Simulation summary

We ran HISS on the (010) Co₃Cu₃Ta₂ surface in Cm (3.6 Å film) and found that its calculated band gap is 0.00 eV. We ran vdW-DF on Ge substituting for W in D019 WIr3 in P63/mmc (1 in 6) and found that its density of states within about 0.4 eV of the Fermi level is 0.517 states/eV per atom. We ran AM05 on Al₂Cu₃ in R3̄m and found that its density of states within about 0.2 eV of the Fermi level is 0.272 states/eV per atom. When B₄Mg₁₁MnN₁₂ in I4/mmm (middle pair) is calculated with DFT-HSE06, the calculated widest gap near the Fermi level is 1.374 eV, the calculated gap between filled and empty levels is 1.374 eV, the net spin moment of the cell is 10 μB, the largest spin moment on one atom is 4.104 μB and the interaction energy of the pair (negative for attraction) is 0.092 eV. We ran DFT-PBEsol on the (110) Heusler Au₂InPr surface (5.0 Å film) and found that its net magnetic moment is 0.60 μB per atom. We ran DFT-PBEsol on a nanosheet of Ge₄S₆SeTe and found that its formation energy is -0.21 eV per atom. When Na at the Ca position (next to 12 Al and 4 Ca) in Al₈Ca₃Y in P3m1 (1 in 9) is calculated with DFT-PBEsol, the density of states within about 0.4 eV of the Fermi level is 0.512 states/eV per atom. We ran r2SCAN+SOC on the (100) PtSi₂Zr₂ surface in Immm (5.7 Å film) and found that its work function is 4.13 eV. We ran DFT-r2SCAN on Sc2Pd8Zn2InGa3 in Immm and found that its mean distance from In to its 8 nearest neighbours is 2.785 Å. We ran DFT-PBEsol on the (101) surface of Sc5RuAu4 in P4/mmm (12.9 Å film) (remark: doubtful) and found that its density of states within about 0.2 eV of the Fermi level is 0.822 states/eV per atom. We ran DFT-r2SCAN on neutral interstitial In in AlGa₆InN₈ in F4̄3m (32-atom cell) and found that its calculated widest gap near the Fermi level is 1.223 eV and its calculated gap between filled and empty levels is 0.000 eV. We ran PET-OMat-S (machine-learned potential) on the (101̄0) Al₂CuRu₃ surface in P3̄m1 (14.5 Å film) and found that its surface energy is 2.10 J/m². When the neutral C interstitial in LaNi₂ScSn₂ in C2/m (24-atom cell, from the pure elements) is calculated with rev-vdW-DF2 (remark: doubtful: it includes the strain energy of another functional's geometry), the formation energy is 1.51 eV. We ran PET-MAD-S 1.6 (machine-learned potential) on Hf₃Ru₂Ti₅ in P1 and found that its shear modulus (Hill average) is 61.13 GPa, its Young's modulus (Hill average) is 158.6 GPa, its highest zone-centre vibration of the computed cell is 273.3 cm⁻¹, its energy of mixing from Ti4Ru and Hf4Ru in the I4/m structure is 24.44 meV/atom, its Poisson's ratio (Hill average) is 0.297 and its longitudinal speed of sound in a polycrystal is 4.795 km/s. We ran DFT-PBEsol on neutral antisite vanadium on the Hf sublattice (site 1 of 2) in C₅Hf₄V in I4/mmm (50-atom cell) and found that its density of states within about 0.4 eV of the Fermi level is 0.264 states/eV per atom. We ran DFT-PBEsol on the (100) surface of LiAuS2 in C2/m (6.7 Å film) and found that its ionization potential is 6.05 eV.